Simulation summary

Within binary-encounter-Bethe (BEB) theory on G0W0 levels//ωB97X-D3(BJ), gaseous SbMe2(NiPr2) (name: (diisopropylamido)dimethylantimony) (remark: not checked against measurements) is found to have a total ionisation cross section σ_ion for 8 eV electrons of 0.0560 Å², a total ionisation cross section σ_ion for 10 eV electrons of 0.830 Å², a total ionisation cross section σ_ion for 12 eV electrons of 2.02 Å², a total ionisation cross section σ_ion for 15 eV electrons of 5.41 Å², a total ionisation cross section σ_ion for 20 eV electrons of 12.9 Å² and a total ionisation cross section σ_ion for 30 eV electrons of 23.2 Å².

Within binary-encounter-Bethe (BEB) theory on G0W0 levels//ωB97X-D3(BJ), gaseous CuCp(C2H4) (name: (cyclopentadienyl)(ethylene)copper) (remark: not checked against measurements) is found to have a total ionisation cross section σ_ion for 8 eV electrons of 0.114 Å², a total ionisation cross section σ_ion for 10 eV electrons of 0.788 Å², a total ionisation cross section σ_ion for 12 eV electrons of 1.70 Å², a total ionisation cross section σ_ion for 15 eV electrons of 3.78 Å², a total ionisation cross section σ_ion for 20 eV electrons of 7.84 Å² and a total ionisation cross section σ_ion for 30 eV electrons of 14.1 Å².